DFT results

O vacancy near the interface of amorphous HfO$_{2}$ on one-layer WSe$_{2}$, distance to interface 2 = 1.5 Å, in a-HfO$_{2}$, Hf coordination number 3; r2SCAN+rVV10 (remark: one site in one model; shallow levels aren't counted; a nearby site is lower; a lower state of another sort isn't counted; a lower structure may be missing); charge state of lowest formation energy for E$_{F}$ from E$_{v}$ to E$_{c}$ of monolayer WSe$_{2}$ 2 e